tetragonal SrPd2InSi (P4/nmm, No. 129), neutral palladium self-interstitial (Pd_i), 30-atom supercell, referenced to the pure elements / rev-vdW-DF2 (remark: doubtful: it includes the strain energy of another functional's geometry) / formation energy E_f 1.02 eV
monoclinic NbTeBr3 (P2/c, No. 13), neutral bromine monovacancy (VBr) (site 1 of 3), 40-atom supercell, referenced to the pure elements / BEEF-vdW (remark: doubtful: it includes the strain energy of another functional's geometry) / formation energy E_f 2.27 eV
rhombohedral In6NP4As (R3, No. 146), neutral indium monovacancy (VIn) (site 4 of 4), 24-atom supercell, referenced to the pure elements / DFT-r2SCAN / formation energy E_f 4.69 eV
tetragonal BaSr4Ca4 (I4/mmm, No. 139), neutral interstitial nitrogen (N_i), 27-atom supercell, referenced to the pure elements / DFT-HSE06 (remark: doubtful: it includes the strain energy of another functional's geometry) / formation energy E_f -1.50 eV
tetragonal Mg2LaZn4 (I4/mmm, No. 139), neutral lanthanum self-interstitial (La_i), 28-atom supercell, referenced to the pure elements / PET-OMAD-S (machine-learned potential) / formation energy E_f 4.49 eV
tetragonal Sr2AgCu3Sb4 (P-4m2, No. 115), neutral strontium monovacancy (VSr), 40-atom supercell, referenced to the pure elements / DFT-HSE06 (remark: doubtful: it includes the strain energy of another functional's geometry) / formation energy E_f 3.75 eV
Hf2CSi (P63/mmc), neutral Hf interstitial, 32-atom cell, from the pure elements / DFT-HSE06 (remark: doubtful: it includes the strain energy of another functional's geometry) / formation energy E_f 2.50 eV
monoclinic Mg2Zn5O7 (Cm, No. 8), neutral oxygen monovacancy (VO) (site 5 of 7), 28-atom supercell, referenced to the pure elements / DFT (LDA) (remark: doubtful: it includes the strain energy of another functional's geometry) / formation energy E_f 4.62 eV